Calculated properties

Task: estimate the r²SCAN result for substitutional N on the C site near the SiO$_2$/4H-SiC(11-20) interface (2.4 Å into the 4H-SiC from interface 1) (remark: one site in one model; the same calculation in HSE06 missed its lab check).
Answer: Fermi level above the 4H-SiC VBM at which charge states +1 and 0 have equal formation energy 1.05 eV and Fermi level above the 4H-SiC VBM at which charge states 0 and -1 have equal formation energy 1.61 eV

Q: What does TASK give for a near-interface V_O at the 4H-SiC(0001)/Al$_2$O$_3$ interface (0.8 Å into the amorphous Al2O3 from interface 1, the Si face, (0001), of 4H-SiC against Al2O3, at a site bonded to 1 Al + 1 Si) (remark: one site in one model; includes a wider rearrangement of the stack; a lower structure may be missing; the same calculation in HSE06 missed its lab check)?
A: The Fermi level above the 4H-SiC VBM at which charge states +2 and 0 have equal formation energy is 0.71 eV.